Computed values

MoCr3N2 (Imm2, no. 44) by DFT-PBE → ΔE_f -0.31 eV per atom
NbTaC2 (Pm, no. 6) by PET-OMAD-S (machine-learned potential) → ΔE_f -0.16 eV per atom
Ta2WN3 (P-6m2, no. 187) by PET-OMat-S (machine-learned potential) → ΔE_f -0.86 eV per atom
InBa2SbTe5 (Cmc21, no. 36) by DFT-PBEsol → ΔE_f -0.93 eV per atom
VWO4 (Cmmm, no. 65) by DFT-PBEsol → ΔE_f -2.25 eV per atom
Pb2Pd (I4/mcm, no. 140) by WC → ΔE_f -0.21 eV per atom
Nb2AgLiO6 (R3, no. 146) by DFT-PBEsol (remark: doubtful: it includes the strain energy of another functional's geometry) → ΔE_f -2.24 eV per atom
CoLi2O2F (P-3m1, no. 164) by PBE+U → ΔE_f -2.25 eV per atom